HSE predicts that Zn substituting for B in GaAlBN3 (space group P21) (1 in 6) has a calculated widest gap near the Fermi level of 4.371 eV, a calculated gap between filled and empty levels of 0.000 eV, a net spin moment of the cell of 1 μB and a largest spin moment on one atom of 0.229 μB.
rev-vdW-DF2 predicts that a (010)-oriented PPd₂ surface (space group #36) (8.3 Å slab) has a work function of 5.22 eV.
r²SCAN predicts that Pd₃Rh (space group #221) has a density of states within about 0.4 eV of the Fermi level of 1.597 states/eV per atom.
GGA-PBEsol predicts that GaIn₂Pt₄Zn (space group #42) has a volume of 15.8 Å³ per atom.
HSE predicts that a Cl dopant on a Se site (site 2 of 3) in AsSe₅Y₆ (space group #12) (1 in every 15 substituted) has a density of states within about 0.4 eV of the Fermi level of 0.404 states/eV per atom.
r²SCAN-L predicts that a (101̄1)-oriented Au₂Sn₃ surface (space group #167) (11.7 Å slab) has a work function of 4.36 eV.
HSE predicts that a neutral O interstitial defect in P₃RbZn₄ (space group #166) (supercell size: 32 atoms, reference: pure elements) (remark: doubtful: it includes the strain energy of another functional's geometry) has a defect formation energy of -1.68 eV.
HSE predicts that a (101̄0)-oriented In₂Mg₆Zn surface (space group #189) (21.0 Å slab) (remark: doubtful: it includes the strain energy of another functional's geometry) has a surface energy of 0.65 J/m².
PET-OMat-S (machine-learned potential) gives Al₃GaMn₁₆Ti₄ (space group #215) a shear modulus (Hill average) of 67.13 GPa, a Young's modulus (Hill average) of 179.8 GPa, a highest zone-centre vibration of the computed cell of 382.1 cm⁻¹, an energy of mixing from TiMn4Al and TiMn4Ga in the F-43m structure of -0.467 meV/atom, a Poisson's ratio (Hill average) of 0.339 and a longitudinal speed of sound in a polycrystal of 6.354 km/s.
r²SCAN gives MoIr3 (space group P63/mmc) an energy of formation of -0.36 eV per atom.
GGA-PBEsol gives Hg4Zn6SeSTe8 (space group Cm) an energy of formation of -0.30 eV per atom.
r²SCAN gives MoNbW₄ (space group #38) a lattice constant a of 4.508 Å, a lattice constant b of 3.183 Å, a lattice constant c of 13.50 Å, a density of 15.84 g/cm³, a mean distance to the nearest neighbour of 2.737 Å and a shortest distance between two atoms of 2.704 Å.
r²SCAN predicts that As substituting for Sb (next to 4 Ga) in Ga3AlSb4 (space group Amm2) (1 in 16) has a lattice constant a of 4.333 Å, a lattice constant b of 8.653 Å, a lattice constant c of 12.22 Å, a mean distance from the doped site to its 4 nearest neighbours of 2.517 Å and a change in volume per atom of -1.371 %.
GGA-PBEsol gives a (100)-oriented BaEu₂NiO₅ surface (space group #71) (7.5 Å slab) a work function of 3.25 eV.
GGA-PBEsol gives Ge₄Sn₃ (space group #12) (remark: without LO-TO splitting) a top optical phonon of 255 cm⁻¹.
GGA-PBEsol predicts that a Zr dopant on a W site in C14 Be₂W (1 in every 12 substituted) has a substitution energy of 1.30 eV.